Calculations on gaseous ReBr (name: rhenium monobromide) with ωB97X-D3(BJ) (remark: a ground state's spin is unsure) yield a Hirshfeld charge on Re of 0.28 e, a Hirshfeld charge on Br of -0.28 e, a Hirshfeld atomic spin population of rhenium of 5.69 and a Hirshfeld atomic spin population of bromine of 0.31. Calculations on gaseous ReOF (name: fluorooxorhenium) with ωB97X-D3(BJ) yield a Hirshfeld charge on Re of 0.46 e, a Hirshfeld charge on O of -0.26 e, a Hirshfeld charge on F of -0.20 e, a Hirshfeld atomic spin population of rhenium of 1.98, a Hirshfeld atomic spin population of oxygen of -0.03 and a Hirshfeld atomic spin population of fluorine of 0.04. With ωB97X-D3(BJ), we obtain for gaseous ReH⁻ (sextet, anion of: rhenium monohydride) a Hirshfeld charge on Re of -0.76 e, a Hirshfeld charge on H of -0.24 e, a Hirshfeld atomic spin population of rhenium of 4.90 and a Hirshfeld atomic spin population of hydrogen of 0.10. With ωB97X-D3(BJ), we obtain for gaseous ReBr3⁺ (quartet, cation of: rhenium tribromide) a Hirshfeld charge on Re of 0.53 e, a Hirshfeld partial charge on each bromine atom of 0.15 e, a Hirshfeld atomic spin population of rhenium of 2.52 and a Hirshfeld ρs per Br atom of 0.16. Calculations on gaseous ReO3(OMe)⁻ (doublet, anion of: methoxotrioxorhenium) with ωB97X-D3(BJ) yield a Hirshfeld charge on Re of 0.64 e, a minimum Hirshfeld atomic charge among terminal O atoms on the central Re of -0.45 e, a maximum partial charge (Hirshfeld) of any monatomic O ligand on the central Re of -0.44 e, a charge on the MeO ligand from Hirshfeld population analysis of -0.30 e, a Hirshfeld atomic spin population of rhenium of 0.64 and a lowest spin population from Hirshfeld analysis for a terminal oxygen attached to the rhenium centre of 0.01. With ωB97X-D3(BJ), we obtain for gaseous ReCl4⁻ (quintet, anion of: rhenium tetrachloride) a Hirshfeld charge on Re of 0.31 e, a Hirshfeld partial charge on each chlorine atom of -0.33 e, a Hirshfeld atomic spin population of rhenium of 3.40 and a Hirshfeld ρs per Cl atom of 0.15.